Y$_{6}$GaAl$_{2}$ (space group Immm) | DFT (r2SCAN) | ε$_{2}$ at 3 eV excluding the intraband (Drude) term: 9.2 | ε$_{2}$ at 5 eV excluding the intraband (Drude) term: 5.3
Y$_{2}$AlSi$_{2}$ (space group Immm) | DFT (r2SCAN) | shear modulus: 63.4 GPa | Young's modulus E: 155 GPa | negative ratio of transverse to axial strain: 0.22 | calculated density: 4.26 g/cm^3 | bulk modulus −V(∂P/∂V): 91.3 GPa | Ranganathan–Ostoja-Starzewski anisotropy index: 0.27
Li2CaUCl8 (space group P-1) | r²SCAN+U | valence-band hole effective mass at an angle of 10° to c: 26 mₑ
Tl2TeAt4 (space group I4/mmm) | r²SCAN+rVV10 | electron effective mass in the ab plane: 0.21 mₑ | electron mass parallel to the c-axis: 3.1 mₑ
Ag$_{2}$MnSnBr$_{6}$ (space group R-3) | r²SCAN+U+rVV10 | magnitude of the Mn spin magnetic moment with spin-orbit coupling: 4.56 μ_B
NbCrGe (space group Pnma) | DFT (r2SCAN) | electronic density of states at the Fermi level N(E$_{F}$): 0.24 per eV per atom
Ag$_{5}$Au$_{2}$In (space group Pbam) | DFT (r2SCAN) | partial DOS of Ag 4d states at E$_{F}$ per eV and Ag atom: 0.042 | partial DOS of Au 5d states at E$_{F}$ per eV and Au atom: 0.069 | partial DOS of In 5s states at E$_{F}$ per eV and In atom: 0.12 | partial DOS of In 5p states at E$_{F}$ per eV and In atom: 0.47
YZrFe$_{6}$B$_{4}$ (space group Pmmm) | DFT (r2SCAN) | shear modulus: 103 GPa | Young's modulus E: 261 GPa | negative ratio of transverse to axial strain: 0.27 | calculated density: 6.98 g/cm^3 | bulk modulus −V(∂P/∂V): 189 GPa | Ranganathan–Ostoja-Starzewski anisotropy index: 0.35
SrPuO$_{2}$(SeO$_{3}$)$_{2}$ (space group P-1) | r²SCAN+U | V$_{zz}$(Sr): 6.68 ×10²¹ V/m² | electric field gradient asymmetry η at the strontium nucleus: 0.75 | Sr quadrupolar coupling magnitude: 49.2 MHz | highest ν$_{NQR}$(Sr): 7.82 MHz
LiBr$_{7}$ (space group P-1) | r²SCAN+rVV10 | effective electron mass in the a direction: 0.10 mₑ | effective electron mass along c*: 17 mₑ | electron effective mass m* along a direction tilted 4° from the reciprocal axis b*: 28 mₑ
Ca$_{8}$PtSn$_{2}$ (space group C2/m) | DFT (r2SCAN) | interband ε$_{2}$ averaged over 800–2500 nm: 24
TaZn$_{3}$ (space group Pm-3m) | DFT (r2SCAN) | wavelength of the dip in reflectivity: 580 nm | R$_{min}$ at the reflectivity dip: 37 %
CuAu6In (space group Amm2) | DFT (r2SCAN) | ρλ along the worst axis: 11.5 ×10⁻¹⁶ Ω m²
V$_{3}$Sb(PO$_{4}$)$_{4}$ (space group Pm) | r²SCAN+U | 3p orbital population per P atom (occupied states): 1.0 | band center ε_3p − E$_{VBM}$ of occupied P states: -6.84 eV | 2p orbital population per O atom (occupied states): 5.0 | band center ε_2p − E$_{VBM}$ of occupied O states: -4.67 eV
Ba$_{3}$MgAg$_{3}$ (space group C2/m) | DFT (r2SCAN) | cell volume per atom: 34 Å3/atom
Cs$_{2}$PdBr$_{2}$F$_{4}$ (space group I4/mmm) | r²SCAN+rVV10 | energy above the hull (EAH): 33 meV per atom | crystal binding energy relative to isolated atoms: 3.35 eV per atom | calculated density: 4.94 g/cm^3